Calculated properties

RPBE run on Al₃In (space group #139), (001) in-plane biaxial strain of -1% finished: calculated band gap = 0.00 eV
HSE06@PBE run on elpasolite Cs₂F₆InK, +4.5% shear, axes [110] and [001] finished: calculated band gap = 7.59 eV